First-principles data

olivine-type Mg₂GeSe₄ by HSE06 => computed electronic band gap 2.43 eV; vs experimental value: band gap = 2.02 eV (orthorhombic, single crystal)
VNbCa₂O₆ (space group P1̄) by HSE06 => computed smallest direct band-gap energy Eg,dir 2.16 eV
Ta₂CsS₄ (space group Pnnm) by r²SCAN+rVV10 => Drude plasma frequency 2.26 eV, rms Fermi velocity ⟨v_F²⟩^(1/2) 3.82 ×10⁵ m/s, bulk resistivity × electron mean free path 37.1 ×10⁻¹⁶ Ω m², minimum plasma frequency 0.18 eV, largest principal plasma frequency 2.85 eV, product of resistivity and electron mean free path along the most favourable axis 23.4 ×10⁻¹⁶ Ω m²
InTiTe2 (space group P-3m1) by r²SCAN+rVV10 => per-atom electron population of the occupied In(5s) states 1.8, In 5s-band center vs. EF (occupied states) -4.10 eV, per-atom electron population of the occupied In(5p) states 1.2, per-atom electron population of the occupied Ti(3d) states 2.9, Ti 3d-band center vs. EF (occupied states) -2.04 eV, per-atom electron population of the occupied Te(5s) states 1.8